At the r²SCAN level, Ba$_5$Al$_5$Sb (P$\bar{6}$m2) shows a Ba 5d contribution to N(E$_F$) in states per eV per Ba atom of 0.25, an Al 3p contribution to N(E$_F$) in states per eV per Al atom of 0.13, a Sb 5s contribution to N(E$_F$) in states per eV per Sb atom of 0.004 and a Sb 5p contribution to N(E$_F$) in states per eV per Sb atom of 0.026.
According to r²SCAN, KBaOsO4 (I4mm) has a number of electrons in occupied 3p states per K atom of 5.9, a mean energy of the filled potassium 3p states measured from the valence band edge of -12.92 eV, a number of electrons in occupied 5p states per Ba atom of 5.9, a mean energy of the filled barium 5p states measured from the valence band edge of -11.83 eV, a number of electrons in occupied 5d states per Os atom of 5.3 and a mean energy of the filled osmium 5d states measured from the valence band edge of -4.47 eV.
According to HSE, Ba$_2$AgInTe$_5$ (Cmc2$_1$) has a theoretical band gap of 0.99 eV.
At the r2SCAN+rVV10 level, Ba$_2$AuBi$_3$ (Pmm2) shows a modulus of rigidity of 10.4 GPa, a Young's modulus of 28.5 GPa, a negative ratio of transverse to axial strain of 0.37, a density of 8.40 g/cc, a bulk modulus under hydrostatic loading of 33.9 GPa and a universal anisotropy index A^U of 3.0.